formula; space group; system; method; remark; result
HgZnSe2; Cm; at 4 GPa; MN12-SX; -; computed minimum direct energy gap 1.005 eV
Mg₅ZnO₆; R32, #155; +0.5% biaxial strain in the (0001) plane; DFT (r2SCAN); -; computed band gap Eg 3.34 eV
KAuH₂; Immm, #71; -; M06; -; computed band gap Eg 2.36 eV
NbTi₃Sb₂P₂; P3m1, #156; -; DFT-PBEsol; without LO-TO splitting; ω_max(Γ) 431 cm-1
SrYGa; P4/nmm, #129; -; hybrid DFT (HSE06); doubtful: it includes the strain energy of another functional's geometry; formation energy -0.41 eV per atom
Ti4Mg3; P6/mmm; -; PET-MAD-S 1.6 (machine-learned potential); -; bulk elastic modulus 78 GPa
ZnPSe₂S; P1̄, #2; -; rVV10; without LO-TO splitting; ω_max(Γ) 514 cm-1
RbCdIrBr4Cl2; C2; -; DFT-PBEsol; -; cell volume per atom 32.2 Å³ per atom
AlGeSe; R3̄m, #166; -; PET-OMat-S+D3(BJ) (machine-learned potential); -; "polycrystalline shear modulus in the Voigt-Reuss-Hill approximation 20.85 GPa; Hill-averaged Young's modulus 52.16 GPa; C11 98.61 GPa; C12 29.09 GPa; C13 13.16 GPa; C33 40.66 GPa"
kesterite-type copper zinc tin sulphide; -; +2.4% biaxial strain in the (001) plane; hybrid DFT (HSE06); -; "computed minimum direct energy gap 1.347 eV; strain energy per atom 5.638 meV atom⁻¹; mean in-plane stress (negative in compression) 1.825 GPa"
MgTiRhIn; F4̄3m, #216; -; DFT (LDA); doubtful; static dielectric constant 41.4
PtNi5; P-6m2; -0.75% biaxial strain in the (0001) plane; DFT-PBEsol; -; cell volume per atom 11.4 Å³ per atom
CdGaAsSe; R3m; on the lattice of CdInAsSe; DFT (LDA); -; frequency of the lowest Γ-point optical mode (negative values denote imaginary frequencies) 50.72 cm-1
MgSnBr6; R-3; -; HISS+SOC; -; computed band gap Eg 2.72 eV
In₂Al₂AsSb₃; P3m1, #156; -; PET-OMAD-S (machine-learned potential); without LO-TO splitting; ω_max(Γ) 337 cm-1
Hg₃GeS₄; P1, #1; -; r²SCAN+D3(BJ); -; "polycrystalline shear modulus in the Voigt-Reuss-Hill approximation 19.06 GPa; Hill-averaged Young's modulus 49.80 GPa; VRH Poisson's ratio 0.306"
WMoO₄; Cmmm, #65; -0.75% uniaxial strain along [001]; hybrid DFT (HSE06); -; average DOS within approximately ±0.2 eV of the Fermi level 0.234 states/eV per atom
Mn3Si4; I4/mmm; -; DFT (r2SCAN); -; formation energy -0.20 eV per atom
TiNb2Mo3; Amm2; -; DFT-PBEsol; -; intrinsic resistivity at 300 K 14.8 μΩ-cm
Ti₃Cu₄; I4/mmm, #139; -; PET-OMat-S (machine-learned potential); -; frequency of the lowest Γ-point optical mode (negative values denote imaginary frequencies) 111.2 cm-1
Rb₂AgIrCl₆; P3̄m1, #164; -; hybrid DFT (HSE06); -; frequency of the lowest Γ-point optical mode (negative values denote imaginary frequencies) 33.80 cm-1
CdZn₃S₄; Amm2, #38; +0.8% biaxial strain in the (001) plane; PET-MAD-S 1.6 (machine-learned potential); -; cell volume per atom 21.1 Å³ per atom
Al2InGaTe2SeS; Cm; -; r²SCAN+D3(BJ); doubtful; electron effective mass 0.41 mₑ
barium digermanide (BaGe₂); P3̄m1, #164; -; hybrid DFT (HSE06); without LO-TO splitting; ω_max(Γ) 220 cm-1